crystal & symmetry & system & theory & remark & result \\
\hline
ScMn$_{6}$GaGe$_{5}$ & #187 & neutral Ge vacancy (site 1 of 4), 39-atom host supercell & r2SCAN & doubtful & total spin magnetic moment of the cell 42.39 Bohr magnetons \\
Sr$_{2}$ZrSnO$_{6}$ & #14 & Bi on the Sn site, 1 in every 4 substituted & r2SCAN+rVV10 & doubtful: the moment doesn't fit the electron count, so bands are partly filled on this k-mesh & total spin magnetic moment of the cell 0.778 Bohr magnetons; largest on-site spin moment 0.137 Bohr magnetons \\
Ba3MoO6 & C2/m & P substituting for O (4-fold site), 1 in 18 & WC & - & total spin magnetic moment of the cell 1 Bohr magnetons; largest on-site spin moment 0.582 Bohr magnetons \\
YH6Cu3O6Cl3 & P-3m1 & Se substituting for Cl (14-fold site), 1 in 6 & r2SCAN & not the ground state; doubtful: the cells may be in different spin or electronic states, so their differences needn't come from the stated change & total spin magnetic moment of the cell 7 Bohr magnetons \\
Na2MnSnSe4 & I-4 & neutral Na vacancy (site 2 of 2), 32-atom cell & r2SCAN & doubtful & total spin magnetic moment of the cell 0.242 Bohr magnetons; largest on-site spin moment 4.323 Bohr magnetons \\
Sr$_{2}$CuZn$_{2}$Sb$_{3}$ & #194 & neutral Zn antisite on the Cu site, 48-atom host supercell & r2SCAN & doubtful: the moment doesn't fit the electron count, so bands are partly filled on this k-mesh & total spin magnetic moment of the cell 0.556 Bohr magnetons; largest on-site spin moment 0.063 Bohr magnetons \\
Zr2Ti2CrN5 & I4mm & neutral Zr vacancy (site 2 of 2), 50-atom cell & r2SCAN & not the ground state; doubtful & total spin magnetic moment of the cell 14.83 Bohr magnetons \\
HP-clinoenstatite magnesium metasilicate & - & Sb on the Si site, 1 in every 12 substituted & LDA & - & total spin magnetic moment of the cell 1 Bohr magnetons; largest on-site spin moment 0.216 Bohr magnetons \\
RbRuCl$_{6}$ & #166 & F on the Cl site, 1 in every 24 substituted & r2SCAN-L & - & total spin magnetic moment of the cell 0.000 Bohr magnetons; largest on-site spin moment 1.927 Bohr magnetons \\
LaTiNO2 & P1 & As substituting for O (site 6 of 8), 12.5% As & PBEsol & doubtful & total spin magnetic moment of the cell 0.117 Bohr magnetons; largest on-site spin moment 0.042 Bohr magnetons \\
KInTe2 & I4/mcm & neutral Te-on-In antisite, 32-atom cell & HSE06 & - & total spin magnetic moment of the cell 1 Bohr magnetons; largest on-site spin moment 0.314 Bohr magnetons \\
AuAsO$_{4}$ & #82 & neutral As vacancy, 48-atom host supercell & TASK & - & total spin magnetic moment of the cell 4.999 Bohr magnetons; largest on-site spin moment 0.960 Bohr magnetons \\
Cd$_{4}$HgZn$_{3}$Se$_{8}$ & #156 & As on the Se site (site 4 of 8), 1 in every 24 substituted & LDA & doubtful & total spin magnetic moment of the cell 0.452 Bohr magnetons; largest on-site spin moment 0.194 Bohr magnetons \\
RaCa$_{2}$Sb$_{2}$ & #164 & S on the Sb site, 1 in every 12 substituted & TASK & - & total spin magnetic moment of the cell 1 Bohr magnetons; largest on-site spin moment 0.025 Bohr magnetons \\
Cd$_{2}$MnSbO$_{6}$ & #12 & Hg on the Cd site, 1 in every 8 substituted & TASK & not the ground state & total spin magnetic moment of the cell 16 Bohr magnetons; largest on-site spin moment 3.882 Bohr magnetons \\
MoSeTe & #44 & Bi on the Se site (site 2 of 2), 1 in every 8 substituted & HSE06 & doubtful: the run may have ended in a false, metastable or unconverged electronic or spin state & total spin magnetic moment of the cell 0.500 Bohr magnetons; largest on-site spin moment 0.180 Bohr magnetons \\
Rb$_{5}$AgO$_{2}$Te & #123 & Cd on the Ag site, 1 in every 4 substituted & SOGGA & - & total spin magnetic moment of the cell 0.924 Bohr magnetons; largest on-site spin moment 0.048 Bohr magnetons \\
L12 PtNi$_{3}$ & - & vanadium on the Ni site, 1 in every 24 substituted & PBEsol & doubtful: two programs disagree under PBEsol & total spin magnetic moment of the cell 13.97 Bohr magnetons \\
MnFeSi & #156 & neutral Si antisite on the Fe site (next to 2 Mn and 6 Si), 36-atom host supercell & PBEsol & not the ground state & total spin magnetic moment of the cell 14 Bohr magnetons; largest on-site spin moment 2.230 Bohr magnetons \\
SnGe$_{2}$Si$_{3}$N$_{8}$ & #6 & In on the Ge site (site 1 of 2), 1 in every 4 substituted & PBEsol & doubtful: the moment doesn't fit the electron count, so bands are partly filled on this k-mesh & total spin magnetic moment of the cell 0.654 Bohr magnetons; largest on-site spin moment 0.190 Bohr magnetons \\
MnTeMoO$_{6}$ & - & neutral Mo vacancy in a sheet, 36-atom host supercell & r2SCAN & - & total spin magnetic moment of the cell 20 Bohr magnetons; largest on-site spin moment 4.259 Bohr magnetons \\
Bi$_{2}$InS$_{4}$Cl & #12 & Si on the Bi site, 1 in every 6 substituted & LDA & - & total spin magnetic moment of the cell 1 Bohr magnetons; largest on-site spin moment 0.617 Bohr magnetons \\
NiIn$_{2}$GeO$_{6}$ & #146 & Fe on the Ge site, 1 in every 4 substituted & PBEsol & doubtful: the cell isn't fully relaxed & total spin magnetic moment of the cell 10 Bohr magnetons; largest on-site spin moment 2.209 Bohr magnetons \\
InAlO$_{3}$ & #146 & neutral In vacancy (3-fold site), 40-atom host supercell & PBEsol & - & total spin magnetic moment of the cell 3 Bohr magnetons; largest on-site spin moment 0.462 Bohr magnetons \\
CsLi$_{2}$H$_{6}$N$_{3}$ & #63 & Ge on the N site (5-fold site), 1 in every 12 substituted & PBEsol+D3(BJ) & - & total spin magnetic moment of the cell 1 Bohr magnetons; largest on-site spin moment 0.038 Bohr magnetons \\
cubic magnesium dioxide & - & In on the Mg site, x_In = 25% & rev-vdW-DF2 & - & total spin magnetic moment of the cell 1 Bohr magnetons; largest on-site spin moment 0.412 Bohr magnetons \\
β-nickelous oxalate & - & Co on the Ni site, 1 in every 4 substituted & MS1 & not the ground state & total spin magnetic moment of the cell 9 Bohr magnetons; largest on-site spin moment 2.737 Bohr magnetons \\
Cd$_{5}$ZnS$_{6}$ & #6 & neutral Cd vacancy (site 5 of 5), 24-atom host supercell & optB86b-vdW & doubtful: the moment doesn't fit the electron count, so bands are partly filled on this k-mesh & total spin magnetic moment of the cell 1.393 Bohr magnetons; largest on-site spin moment 0.219 Bohr magnetons \\
silicon(IV) oxide & #72 & Fe on the Si site (site 2 of 2), 1 in every 12 substituted & r2SCAN+rVV10 & - & total spin magnetic moment of the cell 4 Bohr magnetons; largest on-site spin moment 3.118 Bohr magnetons \\
Cd2Ge2P3As & C2 & Si substituting for As, 1 in 4 & PBEsol+D3(BJ) & doubtful: the moment doesn't fit the electron count, so bands are partly filled on this k-mesh & total spin magnetic moment of the cell 0.886 Bohr magnetons; largest on-site spin moment 0.338 Bohr magnetons \\
Mg2SiO4 & Cmc21 & Mn substituting for Si, 1 in 6 & PBEsol & - & total spin magnetic moment of the cell 3 Bohr magnetons; largest on-site spin moment 2.463 Bohr magnetons \\
alpha-trigermanium tetranitride & - & Cu on the Ge site (site 2 of 2), 1 in every 12 substituted & r2SCAN & - & total spin magnetic moment of the cell 3 Bohr magnetons; largest on-site spin moment 0.852 Bohr magnetons \\